Formula & System & Functional & Remark & Result \\
\hline
Mn cluster with 6 atoms on a free-standing MoS2 single layer containing V_S at one in 16 top S sites & putative global minimum, unreacted with the surface & rev-vdW-DF2 & the same calculation in r2SCAN+rVV10 missed its lab check; each separated part has a vacancy of its own; rests on an intact structure that is metastable against reacting with the surface & energy to detach one atom as an isolated adatom -1.01 eV; energy to split into adsorbed clusters of 3 and 3 atoms 0.04 eV \\
Mg_5 cluster on the clean GaAs(110) surface & putative global minimum, unreacted with the surface & GGA-PBEsol & the same calculation in r2SCAN+rVV10 missed its lab check; a larger cell may hold a lower, longer shape; a cluster fell apart in this method; the flat form isn't level & energy to detach one atom as an isolated adatom 0.49 eV \\
Pt_6 cluster on the clean NiAl(110) surface & putative global minimum, unreacted with the surface & r²SCAN+rVV10 & this method missed its lab check; a larger cell may hold a lower, longer shape; rests on an intact structure that is metastable against reacting with the surface & energy to detach one atom as an isolated adatom 0.34 eV \\